Calculated properties

V_O + 1H defect complex in a-InGaZnO₄ (270 K/ps quench), 0 charge state, H–Ga and H–In bond lengths 1.66 and 2.06 Å, shortest H···O distance 2.54 Å by r2SCAN (remark: a learned potential made the glass) -> q_Bader(H) -0.39 e
V_OH defect (one H inside an O vacancy) in a-In-Ga-Mg-O with In:Ga:Mg = 1:1:1, H attached to In (1.86 Å) and a second In (2.04 Å), 2.57 Å from the closest O, charge state q = 0 by r2SCAN (remark: a learned potential made the glass) -> q_Bader(H) -0.44 e
interstitial H in amorphous Al-Sn-Zn-O with an Al:Sn:Zn atomic ratio of 1:2:4, 0 charge state, H–Zn and H–Sn bond lengths 1.72 and 1.95 Å, shortest H···O distance 2.32 Å by r2SCAN (remark: a learned potential made the glass) -> q_Bader(H) -0.34 e
single H substituting for one O in amorphous In–Sb oxide of composition In:Sb = 5:1, H attached to In (1.91 Å) and a second In (1.92 Å), 2.55 Å from the closest O, charge state q = 0 by r2SCAN (remark: a learned potential made the glass) -> q_Bader(H) -0.41 e
Nb4N3 (space group I4/mmm), H migration by the interstitial mechanism, at the highest saddle for diffusion within the (001) plane, H next to 1 N by r2SCAN -> net Bader charge of hydrogen 0.26 e, hydrogen atomic volume V from Bader partitioning 1.7 Å³